HfTi3C3N [R3m] was studied in LDA (remark: doubtful: it includes the strain energy of another functional's geometry), where its E_f equals -1.36 eV per atom. wurtzite AlSb [P6_3mc] was studied in GGA-PBE, where its E_f equals -0.16 eV per atom. Measurements on AlSb (cubic, F-43m) find a formation enthalpy of -0.26 eV/atom (298 K).